| formula | symmetry | system | method | remark | result |
|---|---|---|---|---|---|
| clean (001) surface of C54-type TiSi2 | - | inhibitor layer of butanethiol (bound by BuSH → C4H9S* + H*), A = 1.57 nm² per cell | rev-vdW-DF2//r2SCAN+rVV10 | r2SCAN+rVV10 missed its lab check on layers' densities and losses; the slab has a lower form | reaction energy per newly adsorbed molecule as the surface density rises from 3.8 to 4.5 molecules/nm² -1.39 eV; reaction energy per newly adsorbed molecule as the surface density rises from 4.5 to 5.1 molecules/nm² -1.34 eV; reaction energy per newly adsorbed molecule as the surface density rises from 5.1 to 5.7 molecules/nm² -0.39 eV |
| Mg-Hf co-doped wurtzite AlN with 25% Mg and 25% Hf on the cation sites | - | no applied stress, one SQS realization with cell contents Al24Mg12Hf12N48, uniformly poled (one domain) | PBEsol | not checked against measurements | C11 260 GPa; C12 136 GPa; C13 126 GPa; C33 134 GPa; C44 93 GPa |
| bare Cu(111) | - | reaction HfCp(NMe2)3 → C11H22HfN3* + H* (by C-H scission; HfCp(NMe2)3 = (cyclopentadienyl)tris(dimethylamido)hafnium) at a full inhibitor layer of hexanethiol (bound by HexSH → C6H13S* + ½ H2; 6.1 per nm²), 1.48 nm² cell, gas at 10 Pa | transition-state theory on rev-vdW-DF2//r2SCAN+rVV10 | not checked against measurements; a surface atom is drawn up, over an unknown barrier; from a constrained structure, not a true saddle; its electronic state is in doubt; with estimated vibrations | log10 of the first-order rate constant for reaction of the adsorbed species, in s⁻¹, at 250 °C -31.3 |
| the gas-phase dissociation InEtCl2 → InEtCl + Cl | - | - | CCSD(T)//ωB97X-D3(BJ) | not checked against measurements | bond dissociation energy (BDE) at 0 K 3.89 eV |
| O at the Σ3(111)[1-10] coherent twin boundary in fcc Rh | - | solute concentration per unit boundary area: 1.33 nm⁻² | r²SCAN | this method missed its lab check; the solute's site lies off the boundary plane | min. E_seg, E(most stable segregation site) − E(most stable site in bulk Rh) -0.04 eV |
| single V atom on free-standing monolayer 1H-MoS2 with a single Mo vacancy | - | - | HSE06+rVV10 on r2SCAN+rVV10 geometries | not checked against measurements; leaving the opening costs more | barrier to cross the sheet from its most stable binding site 5.79 eV |
| cyclo[C(CH2CH3)(SiI2)CHCHCHCH] adsorbed on Ni/Si-terminated NiSi(111) | - | - | rev-vdW-DF2 | - | nearest surface Ni distance from adsorbate Si 2.19 Å; nearest surface Si distance from adsorbate I 2.74 Å; nearest surface Si distance from adsorbate C 1.91 Å; longest intra-adsorbate C-C bond length 1.58 Å; internal C-Si bond length of the adsorbate 1.92 Å; length of the longest Si-I bond within the adsorbed species 2.70 Å |
| CHCHCHCCH* on the Si-terminated hexagonal MoSi2(10-11) surface | - | - | rev-vdW-DF2 | this method missed its lab check | E_f (vs. CH4(g), H2(g)) 5.01 eV |
| one Co atom on free-standing pristine monolayer GaS | - | - | rev-vdW-DF2 on r2SCAN+rVV10 geometries | not checked against measurements | barrier to cross the sheet from its most stable binding site 1.82 eV |
| one extra H2O molecule (intact or dissociated into two OH groups) in amorphous In-Ga-Zn-O (In:Ga:Zn = 2:3:1) | - | at a site beside a void where it rests at charge 0 as two hydroxyls, with O bonded to Ga at 2.08 Å, In at 2.20 Å, In at 2.36 Å, and O bonded to In at 2.11 Å, In at 2.22 Å | r²SCAN | a learned potential made the glass; not checked against measurements, and a related check on crystals missed; one site in one model | relative energy of the two-OH form (intact molecule taken as zero) -0.54 eV |
| polar orthorhombic (Pca21) Hf0.5Zr0.5O2 with uncompensated vacancies on 1.56% of the O sites | - | (001) film at 0% biaxial strain, one quasi-random Hf16Zr16O63 cell | r2SCAN+rVV10 | - | calculated density 8.264 g/cc; effective polar phonon wavenumber 312 1/cm |
| rhombohedral IGZO | #160 | Nb_In defect, modeled as ordered, 1 x 10^20 defects per cm^3 of charge +2, ignoring phonon scattering by free carriers, mean over all directions | PBEsol (partly with r2SCAN force constants) + T-matrix and Boltzmann transport | the same calculation in r2SCAN missed its lab check on dopants that give free carriers; the defect's scattering is probably a little low; the change in the bonds probably reaches beyond the atoms calculated; the real, disordered material conducts heat much less well; probably a little high, from the phonon mesh | relative lowering of the 300 K lattice thermal conductivity 19 %; excess thermal resistivity at 300 K 10 m K/kW |